First-principles data

Compound	Space group	Case	Method	Remark	Surface energy per unit area [J/m^2]
ordered Zr0.5Hf0.5O2 (010)	P21/m	film thickness 3.4 Å	DFT (PBEsol)	-	1.07
CdZnTe2	P3m1	(11-20) surface, 6.6 Å film	PET-MAD-S 1.6 (machine-learned potential)	-	0.27
Ni2 Pd3 Pt1 Si3 (010)	Amm2	film thickness 10.6 Å	SevenNet-l3i5 (machine-learned potential)	-	1.55
TiWO5	Pmn21	(100) surface, 7.6 Å film	DFT (PBE)	-	0.43
Ge4 La1 Sr1 (11-20)	P6/mmm	film thickness 6.6 Å	DFT (LDA)	-	0.71
2H-AuAlO2 (10-10)	-	film thickness 7.6 Å	DFT (PBE)	-	0.84
cubic Heusler Mn3Ga (110)	-	film thickness 4.0 Å	DFT (r2SCAN)	not the ground state; doubtful: it includes the strain energy of another functional's geometry	1.32
O5 Ta2 (100)	Pmmn	film thickness 7.7 Å	DFT (PBE)	doubtful: it includes the strain energy of another functional's geometry	0.62
wurtzite CdS (11-20)	-	film thickness 8.2 Å	DFT (PBE)	doubtful: it includes the strain energy of another functional's geometry	0.32
ordered Sc0.5Al0.5N (11-20)	P3m1	film thickness 10.0 Å	DFT (PBE)	-	1.37
rutile VO2 (100)	P42/mnm	film thickness 6.8 Å	RPBE	doubtful: it includes the strain energy of another functional's geometry	0.36
Al1 Co1 O3 (0001)	R-3	film thickness 8.6 Å	PET-OMat-S (machine-learned potential)	-	1.49